Formula	Space group	System	Method	Isotropic ¹⁷O hyperfine coupling a [MHz]	Axial ¹⁷O hyperfine coupling b (A∥ = a + 2b) [MHz]	Quadrupole coupling eQVzz/h of ¹⁷O [MHz]	Field-gradient asymmetry η	Net spin on the atom (in its Voronoi cell) [electrons]	Net p spin on the atom (in its PAW sphere) [electrons]
α-Al2O3	R-3c	Tc on Al's site, charge -1, spin 1/2, about C3 symmetry, nucleus: O with 3 Al at 1.81 to 1.98 Å and 1 Tc at 2.10 Å, 2.1 Å from the atom with the most spin, mean of 3 alike	HSE06	-0.39	-3.30	2.46	0.35	0.023	0.008